| crystal | symmetry | functional | remark | result |
|---|---|---|---|---|
| tetragonal MoSi$_2$(001) on tetragonal ZnGa$_2$Se$_4$(001) | - | r2SCAN+rVV10 with HSE06 band edges | this method failed a lab check: a barrier's change between two metals on one substrate | φ$_{Bn}$ 0.791 eV; φ$_{Bp}$ 1.64 eV |
| cubic AuZn(110) on chalcopyrite AgInTe$_2$(110) | - | r2SCAN+rVV10 | this method failed a lab check: work of separation | ideal work of separation 1.06 J/m² |
| P-4m2 InGaAs2(100) [zincblende (110)] on R-3 MgTiO3(10-14) | - | r2SCAN+rVV10 with HSE06 band edges | - | valence band lineup (InGaAs$_2$ measured from MgTiO$_3$) 3.73 eV; conduction band lineup (InGaAs$_2$ measured from MgTiO$_3$) -0.981 eV |
| cubic MgTe$_2$(100) on rhombohedral Al$_2$O$_3$(01$\bar{1}$2) | - | r2SCAN+rVV10 | - | ideal work of separation 0.741 J/m²; smallest cross-interface atomic separation 2.07 Å; interface dipole Δ 1.25 eV |
| BaTiO3/LaScO3 on LaScO3(001) | - | a dielectric-dependent hybrid+SOC | this method failed a lab check: barrier for electrons | conduction band lineup (LaScO$_3$ measured from BaTiO$_3$) 2.72 eV |
| tetragonal CuGaS$_2$(101) on hexagonal ZnO(11$\bar{2}$0) | - | r2SCAN+rVV10 | - | ideal work of separation 0.887 J/m²; smallest cross-interface atomic separation 1.91 Å; interface dipole Δ 0.510 eV |
| L12-ordered CuAu$_3$(100) on hexagonal YSi$_2$(10$\bar{1}$0), fit 2 | - | r2SCAN+rVV10 | - | ideal work of separation 3.09 J/m²; smallest cross-interface atomic separation 2.29 Å; contact potential difference Φ(CuAu$_3$) − Φ(YSi$_2$) 0.342 eV |
| Mn$_5$B$_3$ | I4/mcm | r2SCAN+rVV10 | - | r2SCAN+rVV10 work of adhesion to MgO(001) 0.76 J/m²; wetting ratio with the (001) surface of MgO calculated using r2SCAN with rVV10 nonlocal correlation 0.12 |
| cubic Li$_2$S(110) on cubic InP(100), fit 4 | - | r2SCAN+rVV10 | - | ideal work of separation 0.626 J/m²; smallest cross-interface atomic separation 2.59 Å; interface dipole Δ -0.703 eV |
| KOs2O6 | P-1 | r2SCAN | - | formation energy per atom -1.34 eV per atom |
| Pnma SnS(100) on P63/mmc MoSe2(0001) | - | r2SCAN+rVV10 with HSE06 band edges | - | valence band lineup (SnS measured from MoSe$_2$) 0.499 eV; conduction band lineup (SnS measured from MoSe$_2$) 0.326 eV |
| P63/mmc Ti2AlC(0001) on Pnma MoO3(100) | - | r2SCAN+rVV10 | - | smallest cross-interface atomic separation 1.95 Å; interface dipole Δ -1.69 eV |